Calculated properties

Q: What does HSE give for YSn3 [Cmcm] (at 2 GPa)?
A: The computed Eg is 0.00 eV.

Q: What does HLE16 give for monoclinic Zn₂Cd₄S₃Te₃ [Cm, monoclinic] (-1% biaxial strain in the (001) plane)?
A: The computed Eg is 1.25 eV.

Task: estimate the revTPSS result for rhombohedral ZnNi₃O₇ [R3̄, rhombohedral] (+2% biaxial strain in the (0001) plane, other dimensions held).
Answer: computed Eg 0.94 eV

Task: estimate the r2SCAN+rVV10 result for rhombohedral V₂Ti₂C₃N [R3̄m, rhombohedral].
Answer: computed Eg 0.00 eV

Q: What does DFT-LDA give for cubic AlCr₄Mo [F4̄3m, cubic]?
A: The computed Eg is 0.00 eV.

Task: estimate the rSCAN result for tetragonal InHBr₂ [I4/mcm, tetragonal].
Answer: computed Eg 1.93 eV

Task: estimate the GGA-PBEsol result for tetragonal Fe₂USi₂ [I4/mmm, tetragonal] (+0.75% biaxial strain in the (001) plane).
Answer: computed Eg 0.00 eV
In the lab, unstrained Fe2USi2 (ThCr2Si2 type, I4/mmm) shows a band gap of 0 eV (a metal, no gap).

Task: estimate the GGA-PBEsol result for La3Ni4Ga2 [C2/m] (-1.6% biaxial strain in the (100) plane).
Answer: computed Eg 0.00 eV

Q: What does OFR2 give for cubic CuNi₄Sc [F4̄3m, cubic]?
A: The computed Eg is 0.00 eV.

Q: What does GGA-PBEsol give for rhombohedral FeTi₂N [R3̄m, rhombohedral]?
A: The computed Eg is 0.00 eV.

Task: estimate the DFT-LDA result for monoclinic SrO₄ [P2/m, monoclinic] (on the lattice of CaO4).
Answer: computed Eg 0.00 eV

Task: estimate the evGW0@PBEsol result for CB4Cl6O [R3m] (at 1.5 GPa).
Answer: computed Eg 6.94 eV

Task: estimate the HSE result for tetragonal IrFe₃ [P4/mmm, tetragonal] (+3.6% biaxial strain in the (001) plane).
Answer: computed Eg 0.00 eV

Q: What does GGA-PBEsol give for monoclinic Ni₂Li₂TeO₆ [C2/m, monoclinic] (remark: not the ground state)?
A: The computed Eg is 1.06 eV.

Task: estimate the HSE06+D3 result for monoclinic SnIBr₂ [C2/m, monoclinic] (-3% biaxial strain in the (001) plane).
Answer: computed Eg 2.91 eV

Task: estimate the WC result for monoclinic MoZnO₄ [P2/c, monoclinic].
Answer: computed Eg 2.26 eV
As measured, it has a band gap of 3.22 eV (wolframite).

Q: What does HSE give for Ti4CuNi [P4/mmm] (at 8 GPa)?
A: The computed Eg is 0.00 eV.

Q: What does GGA-PBEsol give for monoclinic InV₂O₆ [C2/m, monoclinic] (+1.5% biaxial strain in the (001) plane)?
A: The computed Eg is 0.00 eV.

Task: estimate the DD-RSH-CAM result for trigonal Gd₂CN₂O₂ [P3̄m1, trigonal] (-0.75% biaxial strain in the (0001) plane).
Answer: computed Eg 5.87 eV

Q: What does HSE06+D3(BJ) give for Ti4S4Se3Te [P3m1]?
A: The computed Eg is 0.00 eV.

Task: estimate the r²SCAN result for orthorhombic Co₄NbTi₂Ge₄ [Immm, orthorhombic] (+1.5% biaxial strain in the (010) plane, other dimensions held).
Answer: computed Eg 0.00 eV

Task: estimate the BLYP result for cubic RhFeTaTi [F4̄3m, cubic].
Answer: computed Eg 0.00 eV

Q: What does optPBE-vdW give for tetragonal Co₄Cu₃Si [I4/mmm, tetragonal]?
A: The computed Eg is 0.00 eV.

Task: estimate the DFT-LDA result for orthorhombic Al₂Cu₂AgPt₃ [Pmmm, orthorhombic].
Answer: computed Eg 0.00 eV